DFT results

At the r²SCAN+rVV10 level, the band of the antisymmetric Ru-C stretch of CH bonded to two C and Ru (one mode per cell) at the reacting site after the step O-H* + Ru(EtCp)(dmpd) → O-Ru(EtCp)* + Hdmpd (dmpd = 2,4-dimethylpentadienyl) on (101)-oriented alpha-cristobalite SiO2 with 4.9 Q3 Si-OH surface sites per nm² (simulation cell of 1.6 nm²) (remark: such values missed their lab check in r2SCAN+rVV10; the product may have lower forms) shows a harmonic frequency ω of 489 cm⁻¹ and a harmonic frequency with H replaced by D of 459 cm⁻¹.